Computed values

| crystal | system | method | remark | result |
|---|---|---|---|---|
| bare TiN(100) modified by O replacing N (11.2 per square nanometre) | recoil ejection of O from the surface, momentum imparted along the outward normal to the topmost atom, O, held to the surface by 4 O-Ti bonds, 0.71 nm² surface cell at 0 K | r2SCAN+rVV10 on r2SCAN geometries | not checked against measurements | energy to remove a neutral O atom to infinity without relaxation 8.86 eV |
| bare amorphous Al2O3 | recoil ejection of Al from the surface, kick along the outward normal to the Al atom, which has 4 Al-O bonds to the surface and lies 1.23 Å below the highest atom, 1.11 nm² cell at 0 K | HSE06 on r2SCAN geometries | not checked against measurements; a learned potential made the glass | energy to remove a neutral Al atom to infinity without relaxation 15.25 eV |